First-principles data

formula; case; functional; minimum C-W distance [Å]; C solute Bader net charge [e]; solute-induced expansion normal to the boundary (relative to the clean boundary) [Å]
C at the grain boundary of a Σ13 (431)[-111] symmetric tilt bicrystal of bcc W; interstitial, 0.98 solute atoms per nm²; r²SCAN; 2.15; -1.55; 0.02